Calculated properties

HSE06 + one-dimensional multiphonon theory predicts that Au on Zr's site in monoclinic ZrO2 (P21/c) (net spin 1 μB at charge -2 and 0 μB at charge -3, in a metastable form at charge -3) (remark: the host also self-traps holes; from an extrapolated curve; other routes probably dominate; such values missed their lab check badly, and real capture can be far faster) has a hole-capture cross section of the -3 charge state at 300 K, direct multiphonon process of 2.6e-23 cm², a hole-capture cross section of the -3 charge state at 450 K, direct multiphonon process of 6.4e-22 cm², a nonradiative hole capture coefficient at 300 K, direct multiphonon emission, for a centre initially in charge state -3 of 1.7e-16 cm³/s and a thermal activation energy of σp near 300 K, hole capture by the defect in charge state -3 of 0.18 eV.
r²SCAN+rVV10 with HSE06 band edges predicts that Au replacing Ge in triclinic Ge₄SeS₃ (P1̄) (an ordered alloy, on the 2i site with 2 S + 1 Se neighbours at a mean 2.48 Å, with the pure elements as reservoirs) (remark: not checked against measurements) has a defect formation energy at mid-gap of 0.88 eV and a preferred defect charge q with the electron chemical potential at mid-gap of -1 e.
HISS gives interstitial O near the SiO₂/GaN interfaces on both polar faces (0.1 Å into the GaN from interface 1, the Ga face, (0001), of GaN against SiO2, bonded to 2 Si at charge 0, bonded to 2 Ga at charge -2) (remark: one site in one model; shallow levels aren't counted; the defect moves or rebonds away from this site) a stable charge state at the VBM of GaN of 0.00 e and a favored charge state under n-type-limit conditions, EF = EC of GaN of -2 e.
hybrid DFT (HSE06) predicts that Mn replacing La in hexagonal lanthanum oxide (P3̄m1) (charge -1, spin 5/2, about C3v symmetry, nucleus: La with 7 O at 2.33 to 2.79 Å, 3.42 Å from the atom with the most spin, mean of 3 alike) has a Voronoi spin population of the atom of 0.001 electrons and a Nf↑ − Nf↓ in the atom's PAW sphere of 0.001 electrons.
DD-r²SCAN predicts that B replacing C in 3C-silicon carbide (F4̄3m) (net spin 1 μB at charge 0 and 0 μB at charge -1) (remark: such values missed their lab check) has a reorganization energy in charge state 0, from the optimized geometry of charge state -1 of 0.36 eV, a Huang–Rhys factor S for relaxation in charge state 0 from the geometry of charge state -1 of 5.0, an energy of the effective phonon mode at charge 0, 1D configuration coordinate for the 0/-1 transition of 64 meV, a reorganization energy in charge state -1, from the optimized geometry of charge state 0 of 0.45 eV, a Huang–Rhys factor S for relaxation in charge state -1 from the geometry of charge state 0 of 5.6 and an energy of the effective phonon mode at charge -1, 1D configuration coordinate for the 0/-1 transition of 75 meV.
HISS gives Pb replacing Cd in zinc-blende cadmium telluride (F4̄3m) (net spin 1 μB at charge +1 and 0 μB at charge 0) (remark: such values missed their lab check) a free-to-bound emission linewidth at 0 K (electron capture in charge state +1) of 0.15 eV and an emission bandwidth at 0 K for hole capture by a center of charge 0 of 0.13 eV.
binary-encounter-Bethe (BEB) theory on G0W0 levels//ωB97X-D3(BJ) gives gaseous SnF(dmamp) (name: (1-dimethylamino-2-methyl-2-propoxo)fluorotin) (remark: not checked against measurements) a k_ion (Maxwellian electrons, kBT = 2 eV) of 6.2e-16 m³/s, a k_ion (Maxwellian electrons, kBT = 3 eV) of 4.9e-15 m³/s, a k_ion (Maxwellian electrons, kBT = 5 eV) of 3.2e-14 m³/s and a k_ion (Maxwellian electrons, kBT = 10 eV) of 1.7e-13 m³/s.
HSE06 on r²SCAN geometries predicts that an In atom (bonded to 6 O; 2.52 Å from the defect) at interstitial H (charge +1; as a hydroxyl; nearest metals Zn at 2.4 Å, Zn at 2.5 Å, In at 2.5 Å, Ga at 2.7 Å and In at 2.7 Å) in non-crystalline In–Ga–Zn oxide with [In]:[Ga]:[Zn] = 2:1:3 (remark: such values missed their lab check, which had only other elements; a learned potential made the glass; includes a lasting rearrangement of the glass) has an indium-115 quadrupolar coupling C_Q of 79 MHz.
PBEsol (partly with r²SCAN force constants) + T-matrix and Boltzmann transport gives Zr on Mg's site in MgO (Fm-3m) (charge +1, 1 unpaired electron, no free-carrier scattering, 1e20 defects/cm³) (remark: the same calculation in r2SCAN missed its lab check on dopants that give free carriers; leaves out scattering by the defect's spin or reorientation; sensitive to a small gap between the defect's levels) a LTC at 300 K with the defect modelled solely by its mass difference ΔM of 44.8 W m-1 K-1.
ωB97M-V//ωB97X-D3(BJ) predicts that the gas-phase protolysis Ta(CH3)Cl2I2 + HI → TaCl2I3 + CH4 has an Eckart-barrier tunneling enhancement factor at the highest saddle point at 100 °C of 1, an Eckart-barrier tunneling enhancement factor at the highest saddle point at 200 °C of 1, an Eckart-barrier tunneling enhancement factor at the highest saddle point at 300 °C of 1 and an Eckart-barrier tunneling enhancement factor at the highest saddle point at 400 °C of 1.
hybrid DFT (HSE06) gives Si-site P complexed with H in the vicinity of the Si(001)–Al₂O₃ interface (3.2 Å into the Si from interface 1, the upper (001) face of Si against Al2O3) (remark: one site in one model; the passivant doesn't stay bonded at the defect) a net spin magnetic moment in charge state 0 of 0.00 μ_B.
PBEsol on HSE06 geometries predicts that interstitial H paired with O replacing As in zinc-blende gallium arsenide (charge +1, spin 1/2, about Cs symmetry, nucleus: As with 4 Ga at 2.45 Å, 6.09 Å from the atom with the most spin, mean of 2 alike) (remark: this charge is never the stable one; the sign means little, as η is near 1) has a ⁷⁵As NQCC of -4.92 MHz.
r²SCAN+rVV10 predicts that (Bi, Sc) co-substituted perovskite SrTiO₃ (4 Bi on Sr sites and 4 Sc on Ti sites per 8 formula units) (one quasi-random cell, stress-free, space group Cc) (remark: not checked against measurements) has a mean strontium–ligand distance of 2.644 angstrom, a length of the shortest bond to any strontium atom of 2.500 angstrom, an effective coordination number (ECN) of strontium of 8.2, a maximum displacement d_max of Sr from its ideal site of 0.34 angstrom, a mean bismuth–ligand distance of 2.351 angstrom and a length of the shortest bond to any bismuth atom of 2.213 angstrom.
HSE06-D3(BJ)//r²SCAN+rVV10 with a CCSD(T) cluster correction predicts that the reaction O-SiHCl2* + NH3 → O-SiCl2(NH2)* + H2 (co-reactant's ligand exchange; following O-H* + SiHCl3 → O-SiHCl2* + HCl; the grafted Si is bonded to one O of the surface) on α-cristobalite SiO₂(101) with a single-silanol surface concentration of 4.9 × 10¹⁴ cm⁻² (1.63 nm² cell) (remark: not checked against measurements) has an E(pre-reaction complex) − E(surface) − E(gas-phase reactant) of -0.63 eV, an energy of the separated products relative to the separated reactants of -0.70 eV, a net energy change for adsorption plus surface reaction, starting from separated reactants and excluding product desorption of -0.80 eV and a gaseous product desorption energy of 0.10 eV.
r²SCAN+rVV10//rev-vdW-DF2 gives SiH₃CH₃(ads) on (Co,Si)-terminated CoSi(100) with preadsorbed Co (20.5 nm⁻²) (1.17 nm² cell) (remark: the same calculation in rev-vdW-DF2 missed its lab check on clean surfaces; the energy of spin polarization is rev-vdW-DF2's; a pose with a barely broken bond is lower; an adsorbed state may be short-lived; it may split as it lands; the slab's lower magnetic state isn't used) a ΔE_ads (negative for stable adsorption) of -2.28 eV.
r²SCAN on r²SCAN+rVV10 geometries gives an O atom (bonded to N and Si of the surface) of adsorbed atomic O on amorphous Si₂N₂O surface bearing 1.7 NH₂, 3.4 OH and 3.4 NH nm⁻² (coverage 0.85 per nm²) (remark: one small patch, and a learned potential made the glass; the surface is metastable, as it has a lower form; a bond of the surface opens) a ground-state Bader charge of O of -1.01 e, a Q_Bader of O (final state, incl. core-hole charge) of -0.60 e and a number of electrons gained by the adsorbate on core-hole formation from Bader analysis, which overestimates the charge transfer of 0.59.